polar orthorhombic (Pca21) HfO2 with Sr on 6.25% of the cation sites and compensating vacancies on 3.12% of the O sites, clamped to the polar phase's (111) plane at -2% biaxial strain, in its own lowest orientation, one quasi-random Hf30Sr2O62 cell / r2SCAN+rVV10 / mean Sr charge state from Bader partitioning, positive for electron loss 1.59 e / mean Hf charge state from Bader partitioning, positive for electron loss 2.71 e / mean O charge state from Bader partitioning, positive for electron loss -1.36 e